First-principles data

BaMn2Sb2 [No. 139], +3% [100] uniaxial strain
functional: MACE-MPA-0 (machine-learned potential)
remark: not the ground state; without LO-TO splitting
maximum zone-center phonon frequency (no LO-TO splitting): 168 cm-1